Formula	Symmetry	Case	Method	Remark	Result
Cu16B16PoS31	P2	-	r2SCANh	-	cell volume per atom 14 Å3/atom
MgHfAs2(01-13) surface	P-3m1	-	r²SCAN	-	workfunction 3.9 eV
Lu3YO6	Ia-3	-	r²SCAN	-	calculated VBM–CBM gap 4.3 eV
Ca3Mg5F16	P2/c	-	r2SCAN+rVV10	-	shear modulus μ 44 GPa; elastic modulus 113 GPa
CuZnAl2GeAs3S2	C222	-	r²SCAN	-	net magnetic moment μ 0.0 μB/atom
Y2MgBe2Si2O10	P2_1/c	-	r²SCAN	-	net magnetic moment μ 0.0 μB/atom
Ti8C7	P-3m1	-	r²SCAN	the magnetic order is undecided	net magnetic moment μ 0.1 μB/atom
LuVO3 perovskite	-	-	r²SCAN	-	shear modulus μ 95 GPa; elastic modulus 246 GPa
LiCdZnInS4	P2/m	-	HSE06+D3	-	cell volume per atom 22 Å3/atom
HoCoSi	Pnma	-	r²SCAN	-	enthalpy of formation -0.7 eV per atom
Mg2As2O7 (magnesium diarsenate)	P2_1/c	neutral O monovacancy (VO)	r²SCAN	-	change in net spin moment caused by a single vacancy 0.00 μ_B
PtRhO4	P2/m	-	r²SCAN	-	first-step weight loss due to O2 release 2.9 %